Within DFT-HSE06, Al4NPAs2 in P-42m ((001)-plane biaxial strain: +1%) is found to have an out-of-plane strain normal to (001) of -0.976 %. strontium carbide-I ((001)-plane biaxial strain: -4.5%) was studied in DFT-HSE06, where its out-of-plane strain normal to (001) equals 0.857 %. Within DFT-r2SCAN, Mg5SeTe4 in I-4m2 ((001)-plane biaxial strain: -1%) is found to have an out-of-plane strain normal to (001) of 1.360 %. Within DFT-r2SCAN, In3GaN4 in I-42m ((001)-plane biaxial strain: +2%) is found to have an out-of-plane strain normal to (001) of -2.683 %. Within DFT-r2SCAN, ScTiZr6Cu4 in I4mm ((001)-plane biaxial strain: +1.2%) is found to have an out-of-plane strain normal to (001) of -1.372 %. Within DFT-HSE06, Cs2KMoBrF5 in I4mm ((001)-plane biaxial strain: +3%) is found to have an out-of-plane strain normal to (001) of -2.687 %. In2GaAlN4 in P-42m ((001)-plane biaxial strain: -2%) was studied in DFT-r2SCAN, where its out-of-plane strain normal to (001) equals 2.268 %. Within DFT-r2SCAN, Pt8NiPd in P4/m ((001)-plane biaxial strain: +0.8%) is found to have an out-of-plane strain normal to (001) of -1.056 %. Within DFT-r2SCAN, MgHgSe2 in P-4m2 ((001)-plane biaxial strain: +1.2%) is found to have an out-of-plane strain normal to (001) of -1.840 %. Within DFT-HSE06, Li2MnSnSe4 in I-4 (-3% biaxial strain in the (001) plane) is found to have an out-of-plane strain normal to (001) of 3.539 %. chalcopyrite zinc tin nitride ((001)-plane biaxial strain: -0.5%) was studied in DFT-HSE06, where its out-of-plane strain normal to (001) equals 0.575 %. Within DFT-r2SCAN, Na3H2At in I4/mmm (+2% biaxial strain in the (001) plane) is found to have an out-of-plane strain normal to (001) of -0.709 %. Within DFT-r2SCAN, La3Ga2 in I4/mmm ((001)-plane biaxial strain: -3%) is found to have an out-of-plane strain normal to (001) of 5.878 %. Within r²SCAN+D3(BJ), zirconium monotelluride in P4/nmm ((001)-plane biaxial strain: -2.4%) is found to have an out-of-plane strain normal to (001) of 1.849 %. Pt3RhCu2Al6 in I4mm ((001)-plane biaxial strain: -1%) was studied in DFT-r2SCAN, where its out-of-plane strain normal to (001) equals 1.322 %. Rb4SSe in P4/mmm ((001)-plane biaxial strain: -1%) was studied in DFT-r2SCAN, where its out-of-plane strain normal to (001) equals 0.777 %. Within DFT-r2SCAN, MgZnTe2 in P-4m2 (-1.5% biaxial strain in the (001) plane) is found to have an out-of-plane strain normal to (001) of 1.705 %. Within DFT-r2SCAN, CaAgZnSi2 in I-4m2 ((001)-plane biaxial strain: -1.5%) is found to have an out-of-plane strain normal to (001) of 0.993 %. YBiO2I2 in P4mm ((001)-plane biaxial strain: +1%) was studied in r²SCAN+D3(BJ), where its out-of-plane strain normal to (001) equals -0.917 %. Within DFT-r2SCAN, WPtCd in P4/nmm ((001)-plane biaxial strain: +1.5%) is found to have an out-of-plane strain normal to (001) of -1.304 %. Within DFT-r2SCAN, Hf4RhIn in P4/mmm ((001)-plane biaxial strain: +2.4%) is found to have an out-of-plane strain normal to (001) of -4.013 %. Within DFT-r2SCAN, LiNi2P2 in I4/mmm ((001)-plane biaxial strain: +1.5%) is found to have an out-of-plane strain normal to (001) of -1.087 %. Ti4RhPd in P4/mmm ((001)-plane biaxial strain: -3%) was studied in DFT-r2SCAN, where its out-of-plane strain normal to (001) equals 5.287 %. Within DFT-r2SCAN, YCu4Zn2 in I4/mmm ((001)-plane biaxial strain: +0.75%) is found to have an out-of-plane strain normal to (001) of -0.448 %.